First-principles data

water molecule taken up intact or as two OH groups by an amorphous oxide of indium, gallium and zinc in the atomic ratio 2:1:2 by HISS (remark: a learned potential made the glass; not checked against measurements, and a related check on crystals missed) → SD over void-adjacent sites of ΔE = E_2OH − E_mol 0.33 eV
water molecule added to amorphous indium–zinc oxide (In:Zn = 1:3), either intact or as two hydroxyl groups by DD-PBE0 (remark: a learned potential made the glass; not checked against measurements, and a related check on crystals missed; the sites that gave a value needn't be typical) → SD over void-adjacent sites of ΔE = E_2OH − E_mol 0.14 eV